Computed values

compound, symmetry, system, method, remark, result
Ca1 O5 Se2, "Pbca, #61", Y_Ca, r²SCAN with HSE06 band edges, -, emission width at 300 K (hole capture at charge 0) 0.73 eV
Ba3 Br1 In1 Se4, "I4/mcm, #140", F_Se, r²SCAN+rVV10 with HSE06 band edges, further charges may be stable, emission width at 300 K (hole capture at charge -1) 0.50 eV
Ba2 O5 W1, "Pnma, #62", "V_O, on the 4a site, fractional coordinates 0, 0, 0", DD-RSH-CAM, further charges may be stable, emission width at 300 K (hole capture at charge +1) 0.78 eV
Al2 Ba1 Te4, "P4/nbm, #125", Al_Te, r²SCAN+rVV10 with HSE06 band edges, further charges may be stable, emission width at 300 K (hole capture at charge 0) 0.42 eV
O7 S3 Si2 Y4, "I41/amd, #141", "V_Y, 16h position, fractional coordinates 0, 0.01, 0.34", r²SCAN with HSE06 band edges, further charges may be stable, emission width at 300 K (electron capture at charge -2) 0.57 eV
rutile TiO2, "P42/mnm, #136", H_O, DFT-HSE06, further charges may be stable, emission width at 300 K (hole capture at charge 0) 0.70 eV
α-GeTe, R3m, Te vacancy, r²SCAN+rVV10 with HSE06 band edges, -, emission width at 300 K (hole capture at charge +1) 0.19 eV
Ca1 O6 P2, "Cc, #9", "C_O, on the 4a site, fractional coordinates 0.11, 0.1, 0.54", r²SCAN with HSE06 band edges, -, emission width at 300 K (hole capture at charge -1) 0.93 eV
BaSr2As2, P-3m1, As vacancy, r²SCAN+rVV10 with HSE06 band edges, further charges may be stable, emission width at 300 K (electron capture at charge +2) 0.28 eV
Ag1 Bi3 O10 P2, "P1, #1", "V_O, on the 1a site, fractional coordinates 0.82, 0.35, 0.01", r²SCAN with HSE06 band edges, further charges may be stable, emission width at 300 K (electron capture at charge +1) 0.56 eV
ZnO, F-43m, N on O's site, r²SCAN with HSE06 band edges, further charges may be stable, emission width at 300 K (hole capture at charge -1) 0.37 eV
N2 O1 Si2, "Cmc21, #36", Sb_Si, r²SCAN with HSE06 band edges, further charges may be stable, emission width at 300 K (electron capture at charge 0) 0.76 eV